| Formula | System | Functional | Remark | Surface stress along the 4.99 Å cell edge (tensile positive) [N/m] | Surface stress σ_s perpendicular to the 4.99 Å cell vector (negative if compressive) [N/m] | Magnitude of the surface shear stress along the 4.99 Å cell edge [N/m] |
|---|---|---|---|---|---|---|
| unsupported 8-cation-layer slab model of the (01-12) surface of α-Ga2O3 (corundum, R-3c) | indexed with a = 5.0 Å, b = 5.0 Å, c = 13.4 Å, coverage of 3 H2O per 27 Å² on each surface | r²SCAN+rVV10 | not checked against measurements | -0.54 | -0.14 | 0.05 |